DFT results

compound & system & theory & remark & result \\
\hline
Cu(100)-supported Co6 cluster & lowest form found, unreacted with the surface & r2SCAN+rVV10 & this method missed its lab check & energy per atom to break the cluster up completely into isolated adatoms on the surface 0.52 eV; adatom detachment energy (one atom, final state an isolated adatom) 0.81 eV; Eb = (E_slab + n E_atom − E_cluster/slab)/n 3.93 eV; reaction energy for dissociation into adsorbed fragments of 4 and 2 atoms 0.91 eV; reaction energy for dissociation into adsorbed fragments of 3 and 3 atoms 1.15 eV \\
Ir_5 cluster on a 1T-PtSe2 monolayer & lowest form found, unreacted with the surface & GGA-PBEsol & the same calculation in r2SCAN+rVV10 missed its lab check; rests on an intact structure that is metastable against reacting with the surface & energy per atom to break the cluster up completely into isolated adatoms on the surface 1.91 eV; adatom detachment energy (one atom, final state an isolated adatom) 2.42 eV; excess energy per atom relative to the bulk metal 2.70 eV; Eb = (E_slab + n E_atom − E_cluster/slab)/n 5.68 eV; reaction energy for dissociation into adsorbed fragments of 3 and 2 atoms 4.20 eV \\
a 2-atom Cu cluster on Si(100)-(2×1), with one F on each dimer atom & lowest form found, including any reaction with the surface & GGA-PBEsol & the same calculation in r2SCAN+rVV10 missed its lab check; an atom lies within the surface; includes the cost of raising sunken adatoms to the surface; it reacts with the surface, and a lower structure may well be missing & energy per atom to break the cluster up completely into isolated adatoms on the surface 0.04 eV \\
3-atom rhodium cluster supported on hydroxylated α-Al2O3(0001) bearing 15.3 bridging OH per square nanometre & lowest form found, unreacted with the surface & r2SCAN+rVV10 & this method missed its lab check & energy per atom to break the cluster up completely into isolated adatoms on the surface 1.45 eV; adatom detachment energy (one atom, final state an isolated adatom) 2.52 eV; excess energy per atom relative to the bulk metal 3.24 eV; Eb = (E_slab + n E_atom − E_cluster/slab)/n 2.55 eV \\
clean MgO(100) surface with an adsorbed Au_4 cluster & lowest form found, unreacted with the surface & rev-vdW-DF2 & the same calculation in r2SCAN+rVV10 missed its lab check & energy per atom to break the cluster up completely into isolated adatoms on the surface 1.11 eV; adatom detachment energy (one atom, final state an isolated adatom) 1.94 eV; excess energy per atom relative to the bulk metal 1.18 eV; Eb = (E_slab + n E_atom − E_cluster/slab)/n 2.19 eV; reaction energy for dissociation into adsorbed fragments of 2 and 2 atoms 0.67 eV \\
adsorbed tin cluster of 2 atoms on graphene & lowest form found, unreacted with the surface & r2SCAN+rVV10 & this method missed its lab check & energy per atom to break the cluster up completely into isolated adatoms on the surface 1.01 eV; adatom detachment energy (one atom, final state an isolated adatom) 2.02 eV; Eb = (E_slab + n E_atom − E_cluster/slab)/n 1.47 eV \\
2-atom Ta cluster on clean beta-phase Mo2N(001) & lowest form found, unreacted with the surface & RPBE & the same calculation in r2SCAN+rVV10 missed its lab check; rests on an intact structure that is metastable against reacting with the surface & energy per atom to break the cluster up completely into isolated adatoms on the surface 0.28 eV; adatom detachment energy (one atom, final state an isolated adatom) 0.56 eV; excess energy per atom relative to the bulk metal 1.80 eV; Eb = (E_slab + n E_atom − E_cluster/slab)/n 5.68 eV \\
Pt_6 supported on bare W2N(001) with the tetragonal β-Mo2N structure & lowest form found, unreacted with the surface & r2SCAN+rVV10 & this method missed its lab check; rests on an intact structure that is metastable against reacting with the surface; the program warned about an electronic state; the slab's magnetism may be an artefact; a cluster changed between flat and heaped in this method; the surface is metastable, as it has a lower form & energy per atom to break the cluster up completely into isolated adatoms on the surface 0.02 eV; adatom detachment energy (one atom, final state an isolated adatom) 0.25 eV; excess energy per atom relative to the bulk metal -0.50 eV; Eb = (E_slab + n E_atom − E_cluster/slab)/n 6.61 eV; reaction energy for dissociation into adsorbed fragments of 4 and 2 atoms 2.08 eV; reaction energy for dissociation into adsorbed fragments of 3 and 3 atoms 1.78 eV \\
a 2-atom Al cluster on a free monolayer of MoS2, with one top S in 16 missing & lowest form found, unreacted with the surface & r2SCAN+rVV10 & this method missed its lab check; each separated part has a vacancy of its own; the flat form isn't level & energy per atom to break the cluster up completely into isolated adatoms on the surface 0.13 eV; adatom detachment energy (one atom, final state an isolated adatom) 0.26 eV \\
Mo 6-atom cluster on α-cristobalite SiO2(101) with 4.9 F per square nanometre & lowest form found, unreacted with the surface & GGA-PBEsol & the same calculation in r2SCAN+rVV10 missed its lab check; rests on an intact structure that is metastable against reacting with the surface & energy per atom to break the cluster up completely into isolated adatoms on the surface 4.10 eV; adatom detachment energy (one atom, final state an isolated adatom) 5.48 eV; excess energy per atom relative to the bulk metal 2.97 eV; Eb = (E_slab + n E_atom − E_cluster/slab)/n 4.15 eV; reaction energy for dissociation into adsorbed fragments of 4 and 2 atoms 6.01 eV; reaction energy for dissociation into adsorbed fragments of 3 and 3 atoms 7.42 eV \\
6-atom Mo cluster on hydroxylated monoclinic HfO2(-111), with 2.3 terminal OH and 2.3 bridging OH per nm² & lowest form found, unreacted with the surface & rev-vdW-DF2 & the same calculation in r2SCAN+rVV10 missed its lab check; rests on an intact structure that is metastable against reacting with the surface & energy per atom to break the cluster up completely into isolated adatoms on the surface 2.63 eV; adatom detachment energy (one atom, final state an isolated adatom) 3.78 eV; excess energy per atom relative to the bulk metal 2.32 eV; Eb = (E_slab + n E_atom − E_cluster/slab)/n 4.44 eV; reaction energy for dissociation into adsorbed fragments of 4 and 2 atoms 3.54 eV; reaction energy for dissociation into adsorbed fragments of 3 and 3 atoms 4.31 eV \\
Ru(0001)-supported Al3 cluster & lowest form found, unreacted with the surface & GGA-PBEsol & the same calculation in r2SCAN+rVV10 missed its lab check & energy per atom to break the cluster up completely into isolated adatoms on the surface 0.17 eV; adatom detachment energy (one atom, final state an isolated adatom) 0.51 eV; excess energy per atom relative to the bulk metal -0.86 eV; Eb = (E_slab + n E_atom − E_cluster/slab)/n 4.67 eV \\
3-atom Ir cluster on the TiN(111) surface terminated with a monolayer of O substituting for the next N layer & lowest form found, unreacted with the surface & GGA-PBEsol & the same calculation in r2SCAN+rVV10 missed its lab check; rests on an intact structure that is metastable against reacting with the surface; a cluster changed between flat and heaped in this method; the flat form may be barely stable, or a saddle; an idealized termination & energy per atom to break the cluster up completely into isolated adatoms on the surface 2.15 eV; adatom detachment energy (one atom, final state an isolated adatom) 3.47 eV; excess energy per atom relative to the bulk metal 3.98 eV; Eb = (E_slab + n E_atom − E_cluster/slab)/n 4.40 eV \\
Cu_6/β-Si3N4(10-10) with surface NH2 and NH densities of 4.5 and 4.5 nm⁻², respectively & lowest form found, unreacted with the surface & rev-vdW-DF2 & the same calculation in r2SCAN+rVV10 missed its lab check; may include a change of the surface itself & energy per atom to break the cluster up completely into isolated adatoms on the surface 1.32 eV; adatom detachment energy (one atom, final state an isolated adatom) 1.88 eV \\
Cu_5 cluster on a 1T-HfS2 monolayer & lowest form found, unreacted with the surface & GGA-PBEsol & the same calculation in r2SCAN+rVV10 missed its lab check & energy per atom to break the cluster up completely into isolated adatoms on the surface -0.37 eV; adatom detachment energy (one atom, final state an isolated adatom) -0.23 eV; excess energy per atom relative to the bulk metal 1.16 eV; Eb = (E_slab + n E_atom − E_cluster/slab)/n 2.92 eV; reaction energy for dissociation into adsorbed fragments of 3 and 2 atoms 0.46 eV \\
a 3-atom Mn cluster on W(110) & lowest form found, unreacted with the surface & r2SCAN+rVV10 & this method missed its lab check; its magnetic state differs between methods & energy per atom to break the cluster up completely into isolated adatoms on the surface 0.15 eV; adatom detachment energy (one atom, final state an isolated adatom) 0.29 eV; Eb = (E_slab + n E_atom − E_cluster/slab)/n 3.66 eV \\
a 3-atom Mo cluster on Ti(0001) & lowest form found, unreacted with the surface & r2SCAN+rVV10 & this method missed its lab check; rests on an intact structure that is metastable against reacting with the surface; the slab's magnetism may be an artefact & energy per atom to break the cluster up completely into isolated adatoms on the surface 0.63 eV; adatom detachment energy (one atom, final state an isolated adatom) 1.01 eV; excess energy per atom relative to the bulk metal 1.31 eV; Eb = (E_slab + n E_atom − E_cluster/slab)/n 4.68 eV \\
5-atom molybdenum nucleus on the surface of monolayer WS2 & lowest form found, unreacted with the surface & r2SCAN+rVV10 & this method missed its lab check; rests on an intact structure that is metastable against reacting with the surface & energy per atom to break the cluster up completely into isolated adatoms on the surface 2.20 eV; adatom detachment energy (one atom, final state an isolated adatom) 3.18 eV; excess energy per atom relative to the bulk metal 2.98 eV; Eb = (E_slab + n E_atom − E_cluster/slab)/n 3.01 eV; reaction energy for dissociation into adsorbed fragments of 3 and 2 atoms 4.33 eV \\
2-atom iridium nucleus on the surface of monolayer WSe2 & lowest form found, unreacted with the surface & r2SCAN+rVV10 & this method missed its lab check; rests on an intact structure that is metastable against reacting with the surface; its magnetic state differs between methods & energy per atom to break the cluster up completely into isolated adatoms on the surface 0.66 eV; adatom detachment energy (one atom, final state an isolated adatom) 1.31 eV; excess energy per atom relative to the bulk metal 4.38 eV; Eb = (E_slab + n E_atom − E_cluster/slab)/n 3.19 eV \\
W_4 on clean distorted-cubic TaN(100) & lowest form found, unreacted with the surface & r2SCAN+rVV10 & this method missed its lab check; rests on an intact structure that is metastable against reacting with the surface; the program warned about an electronic state; the slab's magnetism may be an artefact; a soft, vacancy-free slab, unlike the real crystal & energy per atom to break the cluster up completely into isolated adatoms on the surface 1.79 eV; adatom detachment energy (one atom, final state an isolated adatom) 3.12 eV; excess energy per atom relative to the bulk metal 2.36 eV; Eb = (E_slab + n E_atom − E_cluster/slab)/n 5.99 eV; reaction energy for dissociation into adsorbed fragments of 2 and 2 atoms 3.22 eV \\
a 4-atom Ru cluster on monolayer MoSe2 & lowest form found, unreacted with the surface & GGA-PBEsol & the same calculation in r2SCAN+rVV10 missed its lab check & energy per atom to break the cluster up completely into isolated adatoms on the surface 1.37 eV; adatom detachment energy (one atom, final state an isolated adatom) 2.46 eV; excess energy per atom relative to the bulk metal 3.06 eV; Eb = (E_slab + n E_atom − E_cluster/slab)/n 4.71 eV \\